Calculated properties

DD-PBE0 on HSE06 geometries gives Mg on Al's site next to interstitial Cu in alpha-Al2O3 (space group R-3c) (charge +1, spin 1/2, about C1 symmetry) a sum of Al atomic spin populations of 0.00 electrons, a sum of Cu atomic spin populations of 0.74 electrons, a sum of Mg atomic spin populations of 0.00 electrons and a sum of O atomic spin populations of 0.26 electrons.
PBEsol on HSE06 geometries gives Sb_N in 2H-aluminum nitride (S = 1/2 center, net charge +1, symmetry ~C3v) a sum of Al atomic spin populations of 0.20 electrons, a sum of N atomic spin populations of 0.41 electrons and a sum of Sb atomic spin populations of 0.40 electrons.